PBEsol gives rhombohedral Hf₄Nb₃C₆ in R-3m a volume per atom of 13 A^3/atom.